Calculated properties

Compound & Space group & Case & Method & Result \\
\hline
CdZn3S4 & P3m1 & +1.5% biaxial strain in the (10-10) plane, other dimensions held & DFT (PBE) & static dielectric constant 10.1 \\
tetragonal TaSbO5 & I4mm, #107 & - & DFT (PBE) & formation energy -1.74 eV per atom \\
trigonal ScGaO3 & P3m1, #156 & - & WC & hole mass (harmonic mean over directions) 0.900 m_e \\
trigonal MoWSSe3 & P3m1, #156 & - & PBE0@PBE & calculated smallest direct gap 2.465 eV \\